DFT results

With r²SCAN+rVV10, we obtain for a surface Si atom (bonded to 3 Si, and to C of the adsorbate; 0.2 Å below the adsorbate-free surface's top heavy atom; one of 2 alike) beside reacted InMe3 (split into CH3In (on Si) and 2 × CH3 (on Si)) on bare Si(100), with buckled dimers (p(2×2)) (coverage 0.85 per nm²) (remark: other products may be lower) a shortest bond length Si-Si of 2.35 Å, a longest bond length Si-Si of 2.41 Å and a bond length Si-C (to the adsorbate) of 1.89 Å.

With CCSD(T)//ωB97X-D3(BJ), we obtain for the removal of one chlorine atom from an isolated ZrCl4 molecule to leave ZrCl3 (remark: not checked against measurements) a bond dissociation energy at 0 K of 4.88 eV.

Calculations on S replacing As in cubic GaAs (charge state +1, free-carrier scattering neglected) with PBEsol (partly with r²SCAN force constants) + T-matrix and Boltzmann transport (remark: the same calculation in r2SCAN missed its lab check on dopants that give free carriers; the defect's scattering is probably a little low) yield a lattice thermal conductivity at 300 K (1e17 defects/cm³) of 35.9 W/(m K), a lattice thermal conductivity at 300 K (1e18 defects/cm³) of 35.9 W/(m K), a lattice thermal conductivity at 300 K (1e19 defects/cm³) of 35.3 W/(m K), a lattice thermal conductivity at 300 K (1e20 defects/cm³) of 31.2 W/(m K) and a lattice thermal conductivity at 300 K (1e21 defects/cm³) of 18.8 W/(m K).

With r²SCAN, we obtain for an In atom (with a share of the trapped electrons; neighbours O at 2.07, 2.10 and 2.19 Å; nearest metal In at 2.98 Å; 1.69 Å from the defect) at an O vacancy (charge 0; the missing O was bonded to 4 In; nearest metals In at 1.7 Å, In at 1.9 Å, In at 2.4 Å, In at 2.7 Å and In at 3.5 Å) in non-crystalline In–Ga–Zn oxide with [In]:[Ga]:[Zn] = 4:1:1 (remark: not checked against measurements; a learned potential made the glass; with the core hole its sign may differ) an initial-state In 1s binding-energy shift (relative to its element's mean in the defect-free film) of 0.67 eV and an initial-state In 1s binding-energy shift (relative to the same atom without the defect) of 0.71 eV.

Calculations on an In atom (bonded to 6 O; to 5 O without the defect; 2.91 Å from the defect) at interstitial H (charge -1; as a hydroxyl; nearest metals Zn at 2.1 Å, Ga at 2.3 Å, Ga at 2.5 Å, In at 2.9 Å and In at 3.2 Å) in a-InGaZnO4 (cooling rate 270 K/ps) with r²SCAN (remark: such values missed their lab check, which had only other elements; a learned potential made the glass; metals trap two of the electrons, and in HSE06 such forms are almost never as stable as charge +1; includes a lasting rearrangement of the glass) yield a quadrupole coupling C_Q of ¹¹⁵In of 148 MHz and a field-gradient asymmetry η of 0.89.

With ωB97M-V/SMD//B3LYP-D4, we obtain for the reaction of HF with SiF3–OSi(OSiH3)3 (model compound for SiO2) that cleaves the Si–O linkage in aqueous solution (3 extra explicit H2O, [etchant] = 1 M, associative pathway) (remark: this method missed its lab check) a Gibbs energy barrier at 25 °C (largest rise from the reactants or any minimum reached first) of 31.9 kJ/mol and a log10 of the Eyring rate per bond in s⁻¹ (25 °C, 1 mol/L of etchant) of 7.2.

With r²SCAN+rVV10, we obtain for O atom adsorbed on the amorphous SiO2 surface at 4.1 OH/nm² (0.69/nm² coverage) (remark: this method missed its lab check; distant slab atoms move, so it may depend on the cell's size; one small patch, and a learned potential made the glass; the surface is metastable, as it has a lower form; a bond of the surface opens) an adsorption energy (negative if bound) of -1.85 eV and an adsorption energy (against half a free O2 molecule) of 0.98 eV.

Calculations on an ordered monolayer of the phosphonic acid C11H25O3P (R-PO(OH)2 → RPO3H* + ½ H2, R = undecyl) on clean Cu(100) single-crystal surface (4.51 molecules/nm², 2 per cell) with optB88-vdW on rev-vdW-DF2 geometries (remark: not checked against measurements) yield a reaction energy per molecule (from the uncoated surface and the gas, negative if favourable) of -3.11 eV.

Calculations on a Zn atom (bonded to 4 O at 1.94 to 2.12 Å) in amorphous In-Ga-Zn oxide (In:Ga:Zn = 1:3:2) (defect-free, quenched sample 1) with LAK on r²SCAN geometries (remark: such values missed their lab check; a learned potential made the glass) yield a quadrupole coupling C_Q of ⁶⁷Zn of 27.1 MHz.

With r²SCAN, we obtain for slip by 1/2[1-10] on (111) in AuAl2 (Fm-3m) (between atomic planes 1.74 Å apart) a slip vector length of 4.251 Å.

With r²SCAN, we obtain for Al_i diffusion in ZrB2 (#191) a Bader charge of Al (at the transition state) of 1.74 e, a magnetic moment of Al (at the transition state) of 0.0 μB, a relaxation volume (at the transition state) of 18.9 Å³, a shortest Al-B distance (at the transition state) of 1.94 Å and a shortest Al-Zr distance (at the transition state) of 2.19 Å.

Calculations on the reaction O-H* + Ru(EtCp)2 → O-Ru(EtCp)* + EtCpH (Ru(EtCp)2 = bis(ethylcyclopentadienyl)ruthenium) at a full inhibitor layer of bis(dimethylamino)dimethylsilane (bound by SiMe2(NMe2)2 + H* → SiC4H12N* + C2H7N; 1.8 per nm²), less one molecule per cell, on a-Al2O3 slab with 7.2 surface OH per nm² (1.11 nm² surface unit cell, gas-phase pressure of 10 Pa) with transition-state theory on HSE06-D3(BJ)//r²SCAN+rVV10 (remark: not checked against measurements; an unconfirmed saddle; one patch of a glass that a learned potential made; the slab has a lower form; with estimated vibrations) yield a Arrhenius activation energy of the reaction from the adsorbed state (250 °C) of 2.15 eV, a log10 of the rate constant of the reaction from the adsorbed state in s⁻¹ (250 °C) of -8.7, a log10 of the reverse rate constant in s⁻¹ (250 °C) of 11.1 and a log10 of the reaction probability per collision (250 °C) of -15.7.